MoCl₅* → MoCl₄* + Cl* on Mo(321) already carrying 7.2 × 10¹⁴ CO/cm², in-plane cell area 1.11 nm²; harmonic transition-state theory on r2SCAN+rVV10//rev-vdW-DF2 (remark: the same calculation in rev-vdW-DF2 missed its lab check on clean surfaces' barriers; the layer rearranges into a higher form than its reference, and a lower one may exist; it may split as it lands; may be too fast, as any rise to the separated fragments isn't counted); log10 k_fwd (s⁻¹) at 200 °C: 12.1; log10 k_fwd (s⁻¹) at 300 °C: 12.2; log10 k_fwd (s⁻¹) at 400 °C: 12.3
NH₂/OH/NH-terminated a-Si₂N₂O (1.7, 3.4 and 3.4 groups/nm², respectively), etch step (*N)(*O)2Si(OH) + H2O(g) + H2O(g) → (*O)2Si(OH)2 + *NH + H2O(g) (H2O breaking the Si-N back bond, with a second H2O as the proton's relay), four-coordinate Si site, Si-O = 1.62/1.63/1.63 Å and Si-N = 1.71 Å in the initial state, 1.71 Å bond dissociates, 1.18 nm² periodic cell; r2SCAN+rVV10 (remark: one patch of a glass that a learned potential made; one site of one small amorphous model; the surface is metastable, as it has a lower form); transition-state imaginary frequency ν‡ (lower limit): 513 cm⁻¹
individual titanium atom adsorbed on the (110) surface of tungsten under an equibiaxial compressive strain of 1.5%; r2SCAN+rVV10; shortest interatomic distance to W at the equilibrium adsorption site (lowest in energy): 2.57 Å; adatom height at the lowest-energy site, relative to the outermost atom of the clean surface: 2.01 Å; q_Bader at the most stable adsorption site: 0.85 e; adatom local spin magnetic moment, magnitude, by Hirshfeld analysis at the energetically most favorable site: 1.22 μ_B
amorphous In-Ga oxide (In:Ga = 1:1), O atom (bonded to 3 In; 2.80 Å from the defect) at an O vacancy (charge +2; the missing O was bonded to 1 In and 2 Ga; nearest metals In at 2.4 Å, Ga at 2.9 Å, In at 3.3 Å, Ga at 3.4 Å and Ga at 3.5 Å); LAK on r2SCAN geometries (remark: such values missed their lab check; a learned potential made the glass; includes a lasting rearrangement of the glass); ¹⁷O QCC (C_Q): 5.62 MHz
Ir(CH₂CHCH₂)(CH₂CHCH)* → Ir(CH₂CHCH₂)* + CH₂CHCH* on Ir(100); harmonic transition-state theory on rev-vdW-DF2 (remark: this method missed its lab check on barriers); log10 k_fwd (s⁻¹) at 200 °C: 8.9; log10 k_fwd (s⁻¹) at 300 °C: 9.7; log10 k_fwd (s⁻¹) at 400 °C: 10.2; log10 of the backward rate constant in site⁻¹ s⁻¹ at 300 °C and unit coverages: 7.7
one extra Sc atom in porous carbon-doped silicon oxide (SiCOH) with two methyl groups for each three Si, charge state +2, EF at midgap, averaged over the lowest-energy site of each cell; r2SCAN (remark: not checked against measurements; the glass is a bond-switching model); incorporation energy with respect to bulk Sc: 1.10 eV; solution energy relative to an isolated Sc atom: -2.91 eV
interstitial O atom in the vicinity of the a-Al₂O₃/a-SiO₂ interface, a-Al₂O₃, 3.4 Å from interface 1, bonding 1 O + 1 Si (charge +1) / 2 Si (charge -2); HSE06 (remark: one site in one model; the defect moves or rebonds away from this site; its depth differs with its charge; this method missed its lab check; includes rebonding); vertical defect level above the valence band edge of amorphous Al₂O₃, charge state +1 to 0: 3.21 eV; reorganization energy in the final charge state, q = +1 → 0: 2.38 eV; ΔQ between the relaxed geometries of charge states +1 and 0: 18.8 amu^½ Å
bare Si(111), with adatoms and rest atoms (2×2), surface Si atom (bonded to 4 Si; 1.1 Å below the adsorbate-free surface's top heavy atom; one of 2 alike) beside reacted AlMe2Cl (split into CH3AlCl (on Si) and CH3 (on Si)), coverage 0.65 per nm²; r2SCAN ΔSCF on r2SCAN+rVV10 geometries (remark: its lab check passed, but had no case like this; the real surface's full reconstruction is left out; other products may be lower); Si 2p3/2 core-level binding energy (CLBE, from the surface's pre-adsorption vacuum level, aligned to one measured peak): 104.13 eV; Si 2p3/2 CLS relative to the substrate component: 0.05 eV; initial-state term of ΔEB(Si 2p3/2) relative to the substrate line: 0.05 eV; final-state relaxation term in BE(Si 2p3/2) − BE(substrate Si 2p3/2): 0.00 eV
gaseous GeCl3(StBu), name: (tert-butanethiolato)trichlorogermane; binary-encounter-Bethe (BEB) theory on G0W0 levels//ωB97X-D3(BJ) (remark: not checked against measurements); electron-impact total ionization cross section (TICS) at 10 eV: 0.0366 Å²; electron-impact total ionization cross section (TICS) at 12 eV: 0.572 Å²; electron-impact total ionization cross section (TICS) at 15 eV: 3.79 Å²; electron-impact total ionization cross section (TICS) at 20 eV: 10.6 Å²; electron-impact total ionization cross section (TICS) at 30 eV: 20.0 Å²; electron-impact total ionization cross section (TICS) at 50 eV: 27.2 Å²
amorphous gallium-zinc oxide (5:1 Ga:Zn), O atom (bonded to 3 Ga at 1.82 to 2.01 Å), defect-free quenched configuration #3; r2SCAN (remark: such values missed their lab check; a learned potential made the glass); ¹⁷O QCC (C_Q): 6.83 MHz; η (EFG): 0.38
non-crystalline In–Ga–Zn oxide with [In]:[Ga]:[Zn] = 5:1:6, O atom (bonded to 1 In, 1 Ga and 1 Zn; 2.89 Å from the defect) (the lower in coupling of 2 such) at an O vacancy (charge 0; the missing O was bonded to 4 Zn; nearest metals Zn at 1.6 Å, Zn at 1.6 Å, Zn at 1.7 Å, Zn at 2.1 Å and Ga at 3.5 Å); LAK on r2SCAN geometries (remark: such values missed their lab check; a learned potential made the glass); ¹⁷O QCC (C_Q): 3.65 MHz
product adduct in the gas-phase ligand-exchange reaction of SiH₂I₂ with In(CH₃)₃ to give SiHI₂CH₃ and InH(CH₃)₂, in the singlet electronic state; ωB97X-D3(BJ); In-H internuclear distance for the bond formed in going from reactants to products: 1.75 Å; Mayer bond order for the indium–hydrogen bond established in the course of the reaction: 0.88
Ru6 cluster adsorbed on the clean (001) surface of monoclinic WO₃, lowest-energy structure found, unreacted with the surface; HSE06+D3(BJ)//r2SCAN+rVV10 (remark: the same calculation in r2SCAN+rVV10 missed its lab check); energy gain per atom on clustering of isolated adatoms (positive if clustering is favourable): 0.82 eV; cohesive energy per atom of the adsorbed cluster, including its bonding to the surface, vs. free atoms (positive = bound): 3.72 eV; E_frag (4 + 2 atoms, fragments adsorbed): 2.48 eV
SrTiO₃ glass, reaction Ti-O + H2 → Ti-H + H-O of one molecule with one Ti-O bond, at one 1.98 Å bond picked for a low transition state, with the attacked Ti bonded to 5 O, and the leaving O to 3 Ti and 1 Sr at angles of 96°, 107° and 156° to the bond, before the molecule comes; r2SCAN+rVV10 (remark: a learned potential made the glass); attacked-Ti Bader charge: 2.22 e; Bader charge q(O) of the leaving atom: -1.32 e
aqueous conversion of [Cd(C4H4O6)(H2O)5] (capped trigonal prismatic, singlet, ligand bound by 1 alcohol OH and 1 carboxyl O, protonated at alcohol O and coordinated alcohol O) to [Cd(C4H4O6)(H2O)4] (octahedral, singlet, ligand bound by 2 carboxyl O, protonated at alcohol O ×2), balanced by liquid water; ligand, in any protonation state: L-tartrate; LC-ωPBE-D3(BJ)/SMD//B3LYP-D4 with no outer waters (remark: not checked against measurements); standard Gibbs energy change (ΔG°, 25 °C): -13.7 kJ/mol
non-crystalline In–Ga–Zn oxide with [In]:[Ga]:[Zn] = 3:2:1, In atom (bonded to 5 O and 1 H; to 6 O without the defect; 1.92 Å from the defect) at an O vacancy holding two H (charge 0; as two H on metals; the missing O was bonded to 2 In and 2 Ga; nearest metals Ga at 1.6 Å, Ga at 1.9 Å, In at 2.9 Å, In at 3.4 Å and In at 3.5 Å); LAK on r2SCAN geometries (remark: such values missed their lab check, which had only other elements; a learned potential made the glass; includes a lasting rearrangement of the glass); nuclear quadrupole interaction constant C_Q(¹¹⁵In): -279 MHz
Mo(OH)₃Cl₂···H₂O precursor complex on the gas-phase protolysis pathway to Mo(OH)₄Cl + HCl, multiplicity = 2; ωB97M-V//ωB97X-D3(BJ) (remark: not checked against measurements); H_rel (298 K, separated reactants as zero): -54.1 kJ/mol
SiO2 on Si0.5Ge0.5(001) strained to Si, Si dangling bond (backed by two Si and one Ge, a model of the Pb1 centre) near the interface, 1.0 Å into the Si0.5Ge0.5 from interface 1, total charge 0, reaction: Si• + HF → Si-F + H; LC-ωPBE (remark: one path at one site in one model; a route with other bond changes is lower; the released atom ends up bonded, not free; not checked against measurements); forward reaction barrier: 1.96 eV; back-reaction barrier, Eb,rev: 1.63 eV
monoclinic gallium(III) oxide, beryllium-zirconium pair (Be_Ga–Zr_Ga), lowest-energy configuration for each charge state; r2SCAN (remark: the supercell may bias an open shell's anisotropy; not checked against measurements); dΔE_f/dε for (001) in-plane biaxial strain (positive in tension), q = +1, εF = 0 at the VBM: -10 meV/%; dE^f/dε under [100] uniaxial tension, charge state +1, EF = EV: 0 meV/%
gallium(III) nitride (GaN) in P6₃mc, nitrogen recoil atom, wurtzite (B4), 4-fold coordinated by Ga, 192-atom box at 0 K, initial momentum tilted about 3° from [000-1] and 3° from the bond vector toward a neighbor, with the Ga atom 1.9 Å ahead lying 0.1 Å off the recoil axis; r2SCAN molecular dynamics; greatest distance of the primary recoil atom from its original site for an initial kinetic energy of 11.9 eV: 1.45 Å; greatest distance of the primary recoil atom from its original site for an initial kinetic energy of 14.3 eV: 1.53 Å; greatest distance of the primary recoil atom from its original site for an initial kinetic energy of 17.2 eV: 1.61 Å; greatest distance of the primary recoil atom from its original site for an initial kinetic energy of 20.6 eV: 1.68 Å; greatest distance of the primary recoil atom from its original site for an initial kinetic energy of 24.8 eV: 1.75 Å; greatest distance of the primary recoil atom from its original site for an initial kinetic energy of 29.7 eV: 1.81 Å
Pca21 ZrO₂(001) capacitor with VO₂-terminated SrVO₃(001) electrodes under short-circuit boundary conditions, film of 8 cation planes, cubic perovskite SrVO₃ strained to match the film, sharp interfaces with a single domain, polarization referenced to cubic fluorite; LDA on r2SCAN+rVV10 geometries (remark: the same calculation in HSE06 missed its lab check; the electrode is strained by up to 6.3%; an electrode reconstructed; sensitive to spin); electron barrier Φe at the interface with negative bound polarization charge: 0.94 eV; hole barrier height for polarization directed toward the interface: 1.52 eV
amorphous gallium-zinc oxide (2:1 Ga:Zn), O atom (bonded to 2 Ga and 1 Zn; 3.41 Å from the defect) at interstitial H (charge -1; as H on metal; nearest metals Zn at 1.7 Å, Zn at 1.7 Å, Ga at 2.5 Å, Ga at 3.1 Å and Ga at 3.3 Å); HSE06 on r2SCAN geometries (remark: such values missed their lab check; a learned potential made the glass; usually not the lowest form at this charge; includes a lasting rearrangement of the glass); ¹⁷O QCC (C_Q): 5.64 MHz
amorphous gallium-zinc oxide (1:5 Ga:Zn), Ga atom (bonded to 4 O; 3.58 Å from the defect) at interstitial H (charge -1; as a hydroxyl; nearest metals Ga at 2.2 Å, Ga at 2.5 Å, Zn at 2.6 Å, Zn at 2.6 Å and Zn at 2.9 Å); HSE06 on r2SCAN geometries (remark: such values missed their lab check; a learned potential made the glass; it may ionize in a larger cell; metals trap two of the electrons, and in HSE06 such forms are almost never as stable as charge +1); nuclear quadrupole coupling constant C_Q of ⁷¹Ga: -17.0 MHz
iridium monosilicide (IrSi) in Pnma, substitutional platinum impurity at the silicon site (Pt_Si); optB86b-vdW on r2SCAN geometries (remark: not checked against measurements); defect formation energy of dissolved Pt, chemical potentials fixed by bulk Pt and bulk Si: 2.83 eV
an extra Mn atom in amorphous Si3N4, charge 0, mean over cells' lowest sites; PBEsol on r2SCAN geometries (remark: not checked against measurements; a learned potential made the glass; the guest binds to a flaw of the glass in some cells; this method may prefer other sites); incorporation energy with respect to bulk Mn: 0.90 eV; solution energy relative to an isolated Mn atom: -3.65 eV
4H-silicon carbide, vacancy-oxygen pair (Va_Si–Oᵢ), quasi-cubic (k) Si site, total magnetic moment 1 μB for q = -1 and 0 μB for q = -2, metastable configuration for q = -1; DD-r2SCAN (remark: the same atoms are lower as another defect; such barriers missed their lab check, and real ones can be far lower); classical electron trapping barrier from configuration-coordinate potential energy curves, defect charge -1 before capture: 0.07 eV; nonradiative electron capture barrier in the Marcus approximation, charge state -1 before capture: 0.05 eV
In monovacancy near the interface of Al₂O₃-capped, As-terminated In₀.₅Ga₀.₅As(001), 2.3 Å deep in In₀.₅Ga₀.₅As at the lower interface 2, As-terminated In₀.₅Ga₀.₅As(001)/Al₂O₃, 4 As neighbours; TASK (remark: one site in one model; one charge is only metastable; the defect moves or rebonds away from this site; the same calculation in HSE06 missed its lab check); Fermi level position above the In₀.₅Ga₀.₅As VBM where the stable charge state changes between 0 and -1: 0.86 eV
theta-aluminum oxide, nitrogen-vacancy pair (N_O–Va_O), charge 0, spin 1/2, on the O site with 3 Al at a mean 1.83 Å and the O site with 4 Al at a mean 1.93 Å, about Cs symmetry, nucleus: Al with 3 O at 1.75 to 1.78 Å, with the most spin; HSE06 (remark: this charge is never the stable one); e²qQ/h of ²⁷Al: 6.97 MHz; quadrupole asymmetry parameter: 0.68; net unpaired spin inside the atomic Voronoi polyhedron: 0.479 electrons; l = 0 projected spin population in the atom's PAW sphere: 0.065 electrons; integrated p spin density inside the atomic PAW sphere: 0.079 electrons; d-projected spin magnetization within the atom's PAW sphere: 0.011 electrons
Al₃Hf in I4/mmm, freestanding (112) thin film (t = 0.47 nm), D0_22 structure, 2 atomic layers thick; PBEsol + non-self-consistent spin-orbit coupling on rescaled r2SCAN geometries; g(EF), electronic density of states per atom at the Fermi level: 0.290 states/(eV atom)
titanium disilicide (TiSi₂) in Cmcm, vacancy-mediated aluminum diffusion, Si-site substitution plus Si vacancy, a < c < b cell convention; r2SCAN; Bader charge of Al in the lowest-energy configuration: 1.29 e; magnetic moment of Al in the lowest-energy state: 0 μ_B; relaxation volume in the lowest-energy state: -0.8 Å³; shortest Al-Si distance in the lowest-energy state: 2.53 Å; shortest Al-Ti distance in the lowest-energy state: 2.70 Å
GaAlSb2 in P-4m2, Ag on Ga's site, an ordered alloy; HSE06; minimum Ag–Sb interatomic distance in charge state 0: 2.67 Å; silver displacement from the lattice site in the 0 charge state: 0.01 Å; minimum Ag–Sb interatomic distance in charge state -1: 2.68 Å; silver displacement from the lattice site in the -1 charge state: 0.01 Å; minimum Ag–Sb interatomic distance in charge state -2: 2.68 Å; silver displacement from the lattice site in the -2 charge state: 0.02 Å
As₂Se₃ glass, reaction As-Se + HF → As-F + H-Se of one molecule with one As-Se bond, for one representative 2.41 Å As–Se bond, attacked As coordinated by 3 Se, leaving Se by 2 As, As–Se–As angle 94°; r2SCAN+rVV10 (remark: barely checked against measurements; a learned potential made the glass; probably about 0.2 eV too low, to judge by coupled cluster on molecules; the highest of 2 saddles); energy of the transition state with respect to the separated reactants (free molecule and glass): 0.94 eV; ΔE‡ relative to the molecule's lowest minimum beside the bond: 1.39 eV